| formula | symmetry | functional | ε<sub>s</sub> |
|---|---|---|---|
| Dy<sub>2</sub>(SO<sub>3</sub>)<sub>2</sub>(SO<sub>4</sub>)·2H<sub>2</sub>O | C2/c, monoclinic | DFT (r2SCAN) | 7.0 |
| CaBiO(PO<sub>4</sub>) | P-1, triclinic | DFT (r2SCAN) | 11.8 |
| LaCoSeO<sub>6</sub> | P312, trigonal | r²SCAN+U | 14.5 |
| C<sub>8</sub>H<sub>14</sub>O<sub>12</sub>Sr<sub>2</sub> | P2<sub>1</sub>/c, monoclinic | r²SCAN and r²SCAN+rVV10 | 5.1 |